We ran WC on LiSrZnF6 (P312) (-0.75% biaxial strain in the (0001) plane) (remark: without LO-TO splitting) and found that its highest Γ-point phonon frequency is 442 cm-1.
When PbZrP2O8 (P-3m1) is calculated with SevenNet-0 (machine-learned potential), the lowest zone-center optical phonon frequency (negative if imaginary) is -74.05 cm-1.
When Cd2Mn2SeTe3 (P3m1) (on the lattice of Cd2Zn2SeTe3) is calculated with HSE06, the net magnetization is 1.25 Bohr magnetons per atom.
When RhSn2 (Fm-3m) is calculated with r2SCAN (remark: doubtful), the density of states within about 0.4 eV of the Fermi energy is 0.416 states/eV per atom.
We ran GAM on BaOsAsO6 (P312) (remark: not the ground state) and found that its atomic volume is 14.9 A^3/atom.
We ran HSE06 on PtPd2 (Cmcm) (remark: without LO-TO splitting) and found that its highest Γ-point phonon frequency is 217 cm-1.
When BaSrPdAg (Amm2) is calculated with r2SCAN, the lowest zone-center optical phonon frequency (negative if imaginary) is 61.91 cm-1.
When ZrTiGe2O8 (I-4) is calculated with SevenNet-l3i5+D3(BJ) (machine-learned potential), the atomic volume is 10.1 A^3/atom.
We ran r2SCAN on BaSrLaRuO6 (R3) (remark: not the ground state) and found that its effective mass of electrons is 0.91 m_0.
When Sr2Se3S3 (P1) is calculated with PBEsol (remark: doubtful), the average high-frequency dielectric constant is 8.715 and the polarization-averaged long-wavelength refractive index is 2.952.
We ran PET-OMAD-S (machine-learned potential) on Sc2AlN3 (Pmmn) and found that its formation energy is -1.80 eV atom⁻¹.
When LaInGa (P3m1) is calculated with HSE06, the atomic volume is 26.9 A^3/atom.